Simulation summary

With r2SCAN meta-GGA, we obtain for YCo3NiCu in P-6m2 a maximum magnetic moment on an individual atom of 1.77 μ_B, a μ0M of 0.68 T, an absolute spin polarisation at the Fermi level of 62 % and a min(E_non-FM) − EFM of 5.4 meV per magnetic atom.

Calculations on MnOsAs in P-62m with r2SCAN meta-GGA yield a maximum magnetic moment on an individual atom of 3.91 μ_B, a μ0M of 1.05 T, an absolute spin polarisation at the Fermi level of 35 % and a min(E_non-FM) − EFM of 10 meV per magnetic atom.

With r2SCAN meta-GGA, we obtain for V2Os3Si in I4/mmm a maximum magnetic moment on an individual atom of 0.75 μ_B, a μ0M of 0.00 T and an absolute spin polarisation at the Fermi level of 0.0 %.

With HSE06 hybrid DFT, we obtain for BeCr3O6 in Pmn21 a maximum magnetic moment on an individual atom of 2.42 μ_B, a μ0M of 1.01 T and a min(E_non-FM) − EFM of 12 meV per magnetic atom.